Calculated properties

LiAg2PdBr6 (P1) | r2SCAN+rVV10 | mean atoms-in-molecules (AIM) charge on Li: 0.90 e | mean atoms-in-molecules (AIM) charge on Ag: 0.52 e | mean atoms-in-molecules (AIM) charge on Pd: 0.68 e | mean atoms-in-molecules (AIM) charge on Br: -0.44 e
LaIrGe (I4_1md) | r2SCAN meta-GGA | mean atoms-in-molecules (AIM) charge on La: 1.62 e | mean atoms-in-molecules (AIM) charge on Ir: -1.38 e | mean atoms-in-molecules (AIM) charge on Ge: -0.24 e
Ti2NbMn (P4/mmm) | r2SCAN meta-GGA | mean atoms-in-molecules (AIM) charge on Ti: 1.03 e | mean atoms-in-molecules (AIM) charge on Nb: -0.61 e | mean atoms-in-molecules (AIM) charge on Mn: -1.45 e
Ba12InC18H4 (C2/m) | r2SCAN+rVV10 | mean atoms-in-molecules (AIM) charge on Ba: 1.40 e | mean atoms-in-molecules (AIM) charge on In: -1.23 e | mean atoms-in-molecules (AIM) charge on C: -0.71 e | mean atoms-in-molecules (AIM) charge on H: -0.72 e
Bi2ThO4Se (P4/mmm) | r2SCAN meta-GGA | mean atoms-in-molecules (AIM) charge on Bi: 1.77 e | mean atoms-in-molecules (AIM) charge on Th: 2.79 e | mean atoms-in-molecules (AIM) charge on O: -1.32 e | mean atoms-in-molecules (AIM) charge on Se: -1.05 e
Sr8P5Br (I-4) | r2SCAN+rVV10 | mean atoms-in-molecules (AIM) charge on Sr: 1.39 e | mean atoms-in-molecules (AIM) charge on P: -2.05 e | mean atoms-in-molecules (AIM) charge on Br: -0.91 e
ScMg4Zn7 (P3m1) | r2SCAN meta-GGA | mean atoms-in-molecules (AIM) charge on Sc: 1.45 e | mean atoms-in-molecules (AIM) charge on Mg: 1.47 e | mean atoms-in-molecules (AIM) charge on Zn: -1.05 e
Hf2CrAl (P4/mmm) | r2SCAN meta-GGA | mean atoms-in-molecules (AIM) charge on Hf: 0.87 e | mean atoms-in-molecules (AIM) charge on Cr: -0.85 e | mean atoms-in-molecules (AIM) charge on Al: -0.89 e